Simulation summary

Calculations on NaAuH2 (R-3m) with TASK (remark: doubtful) yield a harmonic average of the effective mass of holes over crystal directions of 0.752 m_0.
With OFR2, we obtain for trigonal Rb2SnH6 (P-3m1, no. 164) a harmonic average of the effective mass of holes over crystal directions of 0.908 m_0.